Simulation summary

Compound	Space group	Theory	Remark	Transverse wave speed cT in a polycrystalline solid [km s⁻¹]	Elastic Debye temperature θD [K]
FeMnF6	R-3, rhombohedral	PBEsol	not the ground state	2.695	361.9
CsH2As	C2	LDA	-	1.688	204.0